First-principles data

With rev-vdW-DF2 with spin-orbit coupling, we obtain for a 4-layer stack of WSi2N4 in AbBcBbA BcCaCcB AbBcBbA BcCaCcB stacking (bottom-up stacking notation, uppercase anions) (remark: not checked against measurements) a VBM at Γ relative to the vacuum level above of -5.196 eV, a VBM weight on layer 1 from the bottom of 10 %, a VBM weight on layer 2 from the bottom of 10 %, a VBM weight on layer 3 from the bottom of 75 %, a VBM weight on layer 4 from the bottom of 5 % and a CB edge position (K point) vs. top vacuum level of -3.320 eV.
With optB86b-vdW, we obtain for WSe₂ with 4 layers stacked AbA, CaC, AcA, CaC from the bottom up (bottom-up stacking notation, uppercase anions) (remark: not checked against measurements) a valence band maximum with respect to the top-surface vacuum level of -5.065 eV and a conduction band edge E_c relative to the vacuum level on the upper side of -3.967 eV.
Calculations on an AbbA BccB-stacked parallel GaS bilayer (bottom-up stacking notation, uppercase anions) with r2SCAN+rVV10 (remark: not checked against measurements) yield a VB maximum position w.r.t. the vacuum above the slab (at 0.17 of the Γ→K segment) of -6.193 eV, a VBM weight on layer 1 from the bottom of 49 %, a VBM weight on layer 2 from the bottom of 51 %, a CB edge position (M point) vs. top vacuum level of -3.814 eV, a proportion of the conduction-band-edge state localised in layer 1 from the bottom of 49 % and a proportion of the conduction-band-edge state localised in layer 2 from the bottom of 51 %.
With rev-vdW-DF2, we obtain for a bilayer of MoSSe (S-Mo-Se from the bottom) in AbA CbC stacking (bottom-up stacking notation, uppercase anions) (remark: not checked against measurements) a valence band maximum with respect to the top-surface vacuum level of -4.769 eV and a conduction band edge E_c relative to the vacuum level on the upper side of -3.852 eV.
Calculations on a bilayer of GaSe-type In2SSe (Se-In-In-S from the bottom) on InSe in AbbA CbbC stacking (stacking listed bottom to top, anions in uppercase, layers strained to a common in-plane lattice constant) with LDA (remark: not checked against measurements) yield a valence band maximum with respect to the top-surface vacuum level of -6.005 eV and a conduction band edge E_c relative to the vacuum level on the upper side of -4.933 eV.
Calculations on 4-layer MoS₂ with AbA CaC AbA BcB stacking (bottom-up stacking notation, uppercase anions) with optB86b-vdW (remark: not checked against measurements) yield a valence band maximum with respect to the top-surface vacuum level of -5.589 eV and a conduction band edge E_c relative to the vacuum level on the upper side of -4.573 eV.
With r2SCAN+rVV10, we obtain for a single GeS sheet adopting the SnS crystal structure (-1% in-plane biaxial strain, relaxed starting from a polar phase) (remark: not checked against measurements) a VBM at Γ relative to the vacuum level above of -5.297 eV and a zone-center conduction-band minimum (CBM) measured from the upper-surface vacuum level of -3.426 eV.
With LDA, we obtain for an α-In2Se3-type monolayer of Ga2Se3 (at +2% biaxial strain, relaxed from a polar start, fourfold metal below and sixfold above) (remark: not checked against measurements) a valence band maximum with respect to the top-surface vacuum level of -6.323 eV and a conduction band edge E_c relative to the vacuum level on the upper side of -5.462 eV.
Calculations on an AP-stacked WSe₂/MoSe₂ vdW heterobilayer (bottom → top, AbA BaB) (stacking listed bottom to top, anions in uppercase, layers strained to a common in-plane lattice constant) with rev-vdW-DF2 with spin-orbit coupling (remark: not checked against measurements) yield a K-point valence band edge referenced to the upper vacuum level of -5.132 eV, a VBM weight on layer 1 from the bottom of 98 %, a VBM weight on layer 2 from the bottom of 2 %, an E_C − E_vac,top at 0.53 of the Γ→K path of -4.130 eV, a proportion of the conduction-band-edge state localised in layer 1 from the bottom of 39 % and a proportion of the conduction-band-edge state localised in layer 2 from the bottom of 61 %.
Calculations on a heterobilayer with HfS₂ on top of polar CuInP₂S₆ ((√3×√3)R30° on (1×1), polar layer strained to fit, with HfS₂ on its Cu-free face and its dipole pointing away from that face) with HSE06 on r2SCAN+rVV10 geometries (remark: not checked against measurements) yield a valence band maximum relative to the vacuum above (at Γ in the supercell's folded zone) of -7.027 eV, a VBM weight on layer 1 from the bottom of 0.00 %, a VBM weight on layer 2 from the bottom of 100 %, a conduction band minimum relative to the vacuum above (at M in the supercell's folded zone) of -4.938 eV, a proportion of the conduction-band-edge state localised in layer 1 from the bottom of 1 % and a proportion of the conduction-band-edge state localised in layer 2 from the bottom of 99 %.
Calculations on single-layer NbOI₂ with the NbOI₂ structure (-4% in-plane biaxial strain, relaxed starting from a polar phase) with LDA (remark: not checked against measurements; it has no polar well) yield a valence band maximum with respect to the top-surface vacuum level of -5.007 eV and a conduction band edge E_c relative to the vacuum level on the upper side of -4.708 eV.
Calculations on a bilayer of WSSe (S-W-Se from the bottom) on MoSSe (S-Mo-Se from the bottom) in AbA BcB stacking (sites lettered from the bottom, anions in capitals, strained to a common lattice) with optB86b-vdW (remark: not checked against measurements) yield a valence band maximum with respect to the top-surface vacuum level of -4.671 eV and a conduction band edge E_c relative to the vacuum level on the upper side of -3.514 eV.